{"formula": "Nb", "sg": "Im-3m", "case": "Os on Nb's site at the coherent twin boundary on (112), after sliding sideways from the ideal structure", "xc": "r2SCAN", "QTAIM charge of Os in the site adjacent to the fault plane [e]": -1.83, "distance between osmium and its closest atom, for Os on the site nearest the fault plane [Å]": 2.745, "Bader charge of Os far from the fault [e]": -1.87, "shortest interatomic distance to Os at a site far from the fault [Å]": 2.79, "relaxation volume far from the fault [Å³]": -5.6}
{"formula": "Au", "sg": "#225", "case": "Os on Au's site at the coherent twin boundary on (111)", "xc": "r2SCAN", "QTAIM charge of Os in the site adjacent to the fault plane [e]": 0.29, "distance between osmium and its closest atom, for Os on the site nearest the fault plane [Å]": 2.871, "Bader charge of Os far from the fault [e]": 0.31, "shortest interatomic distance to Os at a site far from the fault [Å]": 2.865, "relaxation volume far from the fault [Å³]": -3.5}
{"formula": "gaseous osmium tetroxide (OsO4)", "case": "Os atom (bonded to 4 O), isolated molecule", "xc": "r2SCAN on r2SCAN+rVV10 geometries", "Bader effective charge of osmium in the ground state [e]": 2.54, "Bader charge of Os with the core hole (hole charge included) [e]": 2.12}